First-principles data

Zn2SnSiO6 (P21/c), Ge substituting for Si, 1 in 4 by DFT (PBEsol) => substitution energy E_sub 2.93 eV
GaAlNP (R3m), zinc-on-gallium substitution (ZnGa), substituted fraction x = 1/7 by PET-OMat-S (machine-learned potential) => substitution energy E_sub 0.41 eV
SiC (P3m1), bismuth-on-silicon substitution (BiSi) (site 3 of 5), substituted fraction x = 1/20 by DFT (r2SCAN) (remark: doubtful) => substitution energy E_sub 6.90 eV
CdGa₂ (P-3m1), silicon-on-gallium substitution (SiGa), substituted fraction x = 1/18 by vdW-DF (remark: doubtful: it includes the strain energy of another functional's geometry) => substitution energy E_sub 0.91 eV
IrPdGe (P4/nmm), Bi substituting for Ge, 1 in 8 by PET-MAD-S 1.6 (machine-learned potential) => substitution energy E_sub 1.46 eV
In₆PAs₃Sb₂ (Cm), cadmium-on-indium substitution (CdIn) (site 2 of 6), substituted fraction x = 1/12 by DFT (PBEsol) (remark: doubtful) => substitution energy E_sub 0.18 eV
HfTa₂C₃ (I4/mmm), molybdenum-on-hafnium substitution (MoHf), substituted fraction x = 1/5 by SevenNet-0 (machine-learned potential) => substitution energy E_sub 2.32 eV
Hf2Mn (Fd-3m), Mg substituting for Mn, 1 in 8 by DFT (PBEsol) => substitution energy E_sub 1.75 eV
ZrO2 (P42/nmc), F substituting for O, 1 in 16 by SevenNet-l3i5 (machine-learned potential) => substitution energy E_sub 0.51 eV
GaAlAsSb (Pmm2), tin-on-gallium substitution (SnGa), substituted fraction x = 1/8 by DFT (r2SCAN) => substitution energy E_sub 1.18 eV
MgMnS3 (R-3), Cr substituting for Mn, 1 in 6 by DFT (PBEsol) => substitution energy E_sub 0.23 eV
CoNiSi₄ (R-3m), platinum-on-cobalt substitution (PtCo), substituted fraction x = 1/4 by DFT (PBE) => substitution energy E_sub 0.52 eV
matlockite-type BaFI (P4/nmm), tellurium-on-iodine substitution (TeI), substituted fraction x = 1/8 by DFT (PBE) => substitution energy E_sub 2.39 eV
Pt₂Al₃ (P-3m1), palladium-on-platinum substitution (PdPt), substituted fraction x = 1/12 by DFT (r2SCAN) (remark: doubtful: it includes the strain energy of another functional's geometry) => substitution energy E_sub 0.69 eV
Ge₃Si₃N₈ (Cc), antimony-on-germanium substitution (SbGe) (site 1 of 3), substituted fraction x = 1/6 by DFT (PBE) => substitution energy E_sub 3.32 eV
V₃Al (Pm-3n), silicon-on-aluminum substitution (Si_Al), substituted fraction x = 1/8 by PET-OMat-S (machine-learned potential) => substitution energy E_sub -1.32 eV
TaMoS₂Se₂ (P-6m2), arsenic-on-sulfur substitution (AsS), substituted fraction x = 1/8 by PBE+D3(BJ) => substitution energy E_sub 2.37 eV
In₃GaSe₃S (P3m1), mercury-on-gallium substitution (HgGa), 1 in every 4, with -1.6% equibiaxial strain parallel to (0001) in the ordered crystal's frame by PBEsol+D3(BJ) (remark: doubtful: it includes the strain energy of another functional's geometry) => substitution energy E_sub 0.96 eV
FePtNi₆ (Fm-3m), copper-on-iron substitution (CuFe), substituted fraction x = 1/4 by DFT (r2SCAN) (remark: doubtful: it includes the strain energy of another functional's geometry) => substitution energy E_sub 0.39 eV
BeZnO2 (P3m1), Li substituting for Zn, 1 in 9 by DFT (PBEsol) (remark: doubtful: it includes the strain energy of another functional's geometry) => substitution energy E_sub 0.19 eV
CuAl (P-6m2), indium-on-copper substitution (InCu), substituted fraction x = 1/18 by DFT (PBE) (remark: doubtful) => substitution energy E_sub 1.84 eV
ZrSe₂ (P-3m1), chlorine-on-selenium substitution (ClSe), 1-in-18 doping, with +0.75% equibiaxial strain parallel to (0001) by PBE+D3(BJ) (remark: doubtful) => substitution energy E_sub -0.86 eV
Sn₃ZnO₄ (Pmm2), chlorine-on-oxygen substitution (ClO) (next to 2 Zn), substituted fraction x = 1/16 by DFT (LDA) (remark: doubtful: it includes the strain energy of another functional's geometry) => substitution energy E_sub 2.09 eV
Ga₃As₂Sb (P3m1), tin-on-antimony substitution (SnSb), substituted fraction x = 1/4 by DFT (LDA) (remark: doubtful: it includes the strain energy of another functional's geometry) => substitution energy E_sub 0.54 eV